Formula & Symmetry & Functional & Remark & Net magnetic moment [μB per atom] \\
\hline
PbHgTb & P6$_3$mc & r2SCAN & 4f moments left out & 0.00 \\
Li$_4$BH$_{10}$N$_3$ & I2$_1$3 & r2SCAN & - & 0.00 \\
BeICl & Cmmm & r2SCAN+rVV10 & - & 0.00 \\
RhTcYB$_2$ & Fdd2 & r2SCAN & - & 0.00 \\